Q: What does DFT (PBE) give for NbMo$_{2}$ in I4/mmm?
A: The compression modulus is 230 GPa.

Q: What does SevenNet-0 (machine-learned potential) give for ordered Ge$_{0.9}$Si$_{0.1}$ in R3m?
A: The compression modulus is 49 GPa.

Task: estimate the PET-OMat-S (machine-learned potential) result for CoNiC2O6 in R-3, No. 148.
Answer: compression modulus 122 GPa

Task: estimate the DFT (LDA) result for LiBiHf2O6 in Fm-3m.
Answer: compression modulus 191 GPa